6H-SiC in P63mc, started as P63mc (form 1) / MACE-MPA-0 (machine-learned potential) / energy relative to the P3m1 structure: -0.63 meV/atom